DFT results

formula	symmetry	case	experiment	theory	remark	result
amorphous Ga-Zn oxide (Ga:Zn = 1:5)	-	Zn atom (bonded to 4 O at 1.85 to 2.03 Å), defect-free, quenched sample 1	-	LAK on r2SCAN geometries	such values missed their lab check; a learned potential made the glass	⁶⁷Zn quadrupolar coupling constant C_Q -24.3 MHz
wurtzite GaN	P63mc	B on Ga's site next to interstitial N, charge +2, spin 1/2, about Cs symmetry, nucleus: Ga with 4 N at 1.91 to 2.00 Å, 2.78 Å from the atom with the most spin, mean of 4 alike	-	PBEsol on HSE06 geometries	-	⁶⁹Ga quadrupolar coupling constant C_Q 30.1 MHz; Voronoi spin population of the atom 0.024 electrons
uncovered (100) face of copper	-	C atom (bonded to H and 2 C, and to Cu of the surface; one of 3 alike) of intact adsorbed pyridine, coverage 0.99 per nm²	-	r2SCAN ΔSCF on r2SCAN+rVV10 geometries	its lab check passed, but had no case like this	Fermi-referenced C 1s XPS binding energy calibrated to a single measured peak 284.30 eV
β-Si3N4 (0001) with surface densities of 6.0 nm⁻² for NH2 and 6.0 nm⁻² for NH	-	Hf atom (in ClH7HfN3Si; bonded to 3 N, and to 4 N of the surface) of the adsorbed product of the step Hf-N-H* + SiH2Cl2 → Hf-N-SiH2Cl* + HCl (earlier: HfCl4 binds at N-H and loses Cl as HCl, then NH3 replaces the grafted group's Cl with NH2, releasing HCl (three times)), coverage 0.67 per nm²	-	PBEsol ΔSCF on r2SCAN+rVV10 geometries	not checked against measurements; the product may have lower forms; less sure for a transition metal in a compound	hafnium 4f7/2 core-electron binding energy shift (ΔCEBE) from Hf bonded to 4 Cl in gaseous HfCl4 -4.89 eV
gas-phase conversion of BCl3 to BCl2SiCl3 via silylation by SiHCl3 with release of HCl	-	-	-	r2SCAN-D4//ωB97X-D3(BJ)	not checked against measurements	ΔH_r(T = 298 K) 89.4 kJ mol⁻¹
supported Rh cluster of 5 atoms on α-SiO2(101) (cristobalite) with 4.9 single SiOH/nm²	-	lowest form found, unreacted with the surface	-	rev-vdW-DF2	the same calculation in r2SCAN+rVV10 missed its lab check; may include a change of the surface itself; rests on an intact structure that is metastable against reacting with the surface; a cluster changed between flat and heaped in this method	E_b = [n E_adatom/slab − E_cluster/slab − (n − 1) E_slab]/n 1.93 eV; energy cost of splitting off one atom as an isolated adatom 2.68 eV; formation energy per atom relative to the bulk metal 2.75 eV; per-atom atomization energy of the supported cluster, to free atoms and the bare surface 3.36 eV; fragmentation energy, N → 3 + 2 atoms, both fragments adsorbed 3.85 eV
CCHCHC* → 2 CHC* on Al/Ir-terminated IrAl(110)	-	-	-	rev-vdW-DF2	this method missed its lab check	forward barrier E_a,fwd, referenced to the adsorbed reactant 1.85 eV
monoclinic ZrO2	P21/c	-	formation enthalpy = -1094.3 kJ/mol (monoclinic, 298 K)	optB88-vdW//rev-vdW-DF2	not checked against measurements	ΔH_f -3.73 eV/atom
solid Ga(C11H24NOS)3 (C11H24NOS has SMILES CCN(CC)CC([O-])CSC(C)(C)C)	-	molecular crystal, space group P-1, 2 formula units per primitive cell	-	rev-vdW-DF2	-	average Ga–O bond length 1.868 angstrom; average Ga–N bond length 2.221 angstrom; shortest intermolecular sulfur–hydrogen contact distance 2.74 angstrom; shortest intermolecular oxygen–hydrogen contact distance 2.47 angstrom; shortest intermolecular carbon–hydrogen contact distance 2.75 angstrom
clean RuAl(110)	-	surface Al atom (bonded to 6 Ru and 2 Al, and to F of the adsorbate; level with the adsorbate-free surface's top heavy atom; one of 2 alike) beside reacted CF3 (split into CF (on Ru) and 2 × F (on Al and Ru)), coverage 1.00 per nm²	-	r2SCAN+rVV10	other products may be lower	shortest Al-Ru bond distance 2.50 angstrom; longest Al–Ru bond 2.81 angstrom; length of the shortest aluminum–aluminum bond 2.87 angstrom; longest Al–Al bond length 2.94 angstrom; bond length between surface Al and adsorbate F 1.77 angstrom
Ba2Pd5Ge4	Cmce, orthorhombic	r2SCAN structure, axes c < a < b	-	PBEsol	-	areal ballistic conductance for transport normal to the (001) plane 0.318 ×10¹⁵ S/m²; areal ballistic conductance for transport normal to the (100) plane 0.254 ×10¹⁵ S/m²; areal ballistic conductance for transport normal to the (010) plane 0.185 ×10¹⁵ S/m²; areal ballistic conductance for transport normal to the (110) plane 0.231 ×10¹⁵ S/m²; areal ballistic conductance for transport normal to the (101) plane 0.311 ×10¹⁵ S/m²; areal ballistic conductance for transport normal to the (011) plane 0.300 ×10¹⁵ S/m²
F interstitial in amorphous In-Ga-Zn-O (In:Ga:Zn = 2:1:3)	-	at a site where it rests at charge -1 as a fluoride ion, with F bonded to Zn at 1.99 Å, Zn at 2.00 Å, Zn at 2.34 Å, Zn at 2.36 Å, Fermi level at the conduction band minimum, against ½F2	-	HISS	a learned potential made the glass; not checked against measurements; one site in one model; includes a lasting rearrangement of the glass	formation energy in charge state -1 -3.39 eV
bilayer 1T-SnSe2 with antiparallel AbC–CbA stacking order	-	under a vertical pressure of 8 GPa, sites lettered from the bottom, anions in capitals	-	optB86b-vdW	not checked against measurements; sensitive to the choice of valence shells	H − H(AbC AcB) 657.98 meV per unit cell; d_int (distance between the layers' facing atomic planes) 3.162 angstrom
OH/H-terminated Si(100)-(2×1) (one of each per dimer, all OH on the same side of the dimer row)	-	band of the twist of CH2 bonded to C and N (the higher in wavenumber of 2 such; 2 modes per cell) at the reacting site after the step O-H* + Hf(NEtMe)4 → O-Hf(NEtMe)3* + HNEtMe, 1.2 nm² cell	-	PBEsol	not checked against measurements; the product may have lower forms	IR intensity per cell with the field normal to the surface 5.8 km/mol
bare TiN(100)	-	reaction HfCpCl3 → Hf(C5H5)Cl2* + Cl* (HfCpCl3 = trichloro(cyclopentadienyl)hafnium), 1.16 nm² cell, gas at 10 Pa	-	transition-state theory on rev-vdW-DF2//r2SCAN+rVV10	this method missed its lab check on sticking probabilities; the product can fall back, so it assumes a further step that takes 1 s	log10(net TOF / s⁻¹) at 150 °C, without competing reactions -1.0; log10(net TOF / s⁻¹) at 250 °C, without competing reactions -0.6; log10(net TOF / s⁻¹) at 350 °C, without competing reactions -0.4; log10(net TOF / s⁻¹) at 450 °C, without competing reactions -0.8
amorphous In2O3	-	In atom (bonded to 6 O; 3.54 Å from the defect) at interstitial H (charge -1; as a hydroxyl; nearest metals In at 2.6 Å, In at 2.7 Å, In at 3.0 Å, In at 3.2 Å and In at 3.2 Å)	-	HSE06 on r2SCAN geometries	such values missed their lab check, which had only other elements; a learned potential made the glass; it may ionize in a larger cell; metals trap two of the electrons, and in HSE06 such forms are almost never as stable as charge +1; includes a lasting rearrangement of the glass; the sign means little, as η is near 1	nuclear quadrupole interaction constant C_Q(¹¹⁵In) 195 MHz